Simulation summary

Ba2SbNbO6 (P4/mmm, No. 123) | MACE-MPA-0 (machine-learned potential) (remark: without LO-TO splitting) | highest zone-center phonon: 578 cm-1
Mg4SnSiO8 (F-43m, No. 216) | WC (remark: doubtful: it includes the strain energy of another functional's geometry) | formation energy: -2.54 eV/atom
Ni2BiSb (P-6m2, No. 187) | SevenNet-0 (machine-learned potential) | formation energy: -0.15 eV/atom
CSi7 (R3, No. 146) | GFN1-xTB (tight binding) | density of states within about 0.2 eV of the Fermi level: 0.140 states/eV per atom
ZB gallium arsenide, (001) biaxial strain, ε∥ = -2.4%, ε⊥ = 0 | GGA-PBEsol | electron effective mass: 0.03 m_e [measured: unstrained GaAs (F-43m): electron mass = 0.067 m_e (bulk)]
MnFePdPt (Pmm2, No. 25) | WC (remark: not the ground state) | density of states within about 0.2 eV of the Fermi level: 0.865 states/eV per atom | mean Fermi velocity: 3.345 10⁵ m/s | spin polarisation near the Fermi level: -39.91 % | largest spin moment on one atom: 3.527 μB
NaV2S4 (P2/m, No. 10) | MACE-MPA-0 (machine-learned potential) | volume: 19.1 Å³/atom
Ba2LaIrO6 (R-3, No. 148) | GGA-PBEsol | density of states within about 0.2 eV of the Fermi level: 0.366 states/eV per atom | spin polarisation near the Fermi level: -91.71 % | largest spin moment on one atom: 0.856 μB
Ir2Co5Ni (C2/m, No. 12) | MACE-MPA-0 (machine-learned potential) | shear modulus (Hill average): 129.6 GPa | Young's modulus (Hill average): 328.9 GPa | Poisson's ratio (Hill average): 0.269 | longitudinal speed of sound in a polycrystal: 5.680 km/s | transverse speed of sound in a polycrystal: 3.195 km/s | elastic Debye temperature: 461.5 K
GaNbC2 (P63mc, No. 186), (11-20) biaxial strain, ε∥ = +3%, ε⊥ = 0 | HSE06@PBE | calculated smallest direct gap: 1.549 eV
LaBiAl2O6 (R32), +3.38% shear strain between [1-100] and [0001] | r²SCAN+D3(BJ) (remark: doubtful: the cells may differ in a second way, such as a distortion that only some of them made, so their differences needn't come from the stated change) | calculated smallest direct gap: 3.548 eV
CsLuS2O8 (C2/m), +0.5% biaxial strain in the (100) plane | GGA-PBE | electron effective mass: 0.55 m_e
CaMnFeP2 (I-4m2, No. 119), in the CaMnFeAs2 lattice | GGA-PBEsol | density of states within about 0.2 eV of the Fermi level: 0.887 states/eV per atom | spin polarisation near the Fermi level: -47.11 % | largest spin moment on one atom: 1.045 μB
CuPt-ordered In2PAs | PBE0 | calculated smallest direct gap: 1.491 eV
Cd3Hg3S4Se2 (Cm, No. 8) | Stillinger-Weber (force field) (remark: without LO-TO splitting) | highest zone-center phonon: 363 cm-1
NaZnO4 (P2/m, No. 10) | PBE+D3(BJ) (remark: doubtful: the average over energy may be far from the value at the Fermi level itself, and can even change the other way) | density of states within about 0.2 eV of the Fermi level: 0.750 states/eV per atom
AlCoPtNi (Pmmm, No. 47) | PET-OMat-S (machine-learned potential) (remark: without LO-TO splitting) | highest zone-center phonon: 306 cm-1
Co3Fe (Pm-3m) | r²SCAN | volume: 11.1 Å³/atom
Sc2Se2Te (R3m) | LDA (remark: without LO-TO splitting) | highest zone-center phonon: 279 cm-1
Mg3Zn2O5 (C2/m, No. 12), (001) biaxial strain, ε∥ = +1.6%, ε⊥ = 0 | GGA-PBE | energy relative to the unstrained cell: 5.177 meV/atom | mean in-plane stress, positive in tension: 5.433 GPa
Mg10AlAs (Amm2), -2.4% uniaxial strain along [010] | GGA-PBEsol | longest distance from Mg to its first shell of neighbours: 3.267 Å | mean transverse strain: 0.579 %
Ni2H (R-3m) | GGA-PBE | volume: 7.9 Å³/atom
Al2PAs (P3m1, No. 156), (11-20) biaxial strain, ε∥ = -4.5%, ε⊥ = 0 | GGA-PBEsol | mean distance to the nearest neighbour: 2.323 Å | shortest distance from P to its first shell of neighbours: 2.301 Å | longest distance from P to its first shell of neighbours: 2.331 Å
CuCr2S4 (Fd-3m), started as Fd-3m | GGA-PBE | magnetic moment: 0.72 μB/atom [measured: saturation moment per atom = 0.71 μB (spinel, approximate value)]